At the TASK level, Si occupying one C site near the interface between (1-100)-oriented 4H-SiC and its SiO2 overlayer (in 4H-SiC, 0.7 Å from interface 1, site coordinated by 4 Si) (remark: one site in one model; one charge is only metastable; includes a wider rearrangement of the stack; the same calculation in HSE06 missed its lab check) shows a transition level above valence band of 4H-SiC (+4/+3) of -0.71 eV and a transition level above valence band of 4H-SiC (+3/+2) of -0.61 eV.